Computed values

Crystal & Case & Functional & Remark & log₁₀ of the net reaction rate per surface site (s⁻¹) at 150 °C, side reactions ignored & log₁₀ of the net reaction rate per surface site (s⁻¹) at 250 °C, side reactions ignored & log₁₀ of the net reaction rate per surface site (s⁻¹) at 350 °C, side reactions ignored \\
\hline
amorphous HfO₂ with 6.7×10¹⁴ OH/cm² & reaction [C2H2N3]* + HfCl4 → Cl* + [C2H2N3]HfCl3* at a full inhibitor layer of 1,2,4-triazole (bound by triazole + OH* → C2H2N3* + H2O; 4.2 per nm²), 1.19 nm² cell, gas at 10 Pa & transition-state theory on optB88-vdW//r2SCAN+rVV10 & not checked against measurements; from a constrained structure, not a true saddle; one patch of a glass that a learned potential made; the product can fall back, so it assumes a further step that takes 1 s; with estimated vibrations & 0.0 & -0.3 & -2.3 \\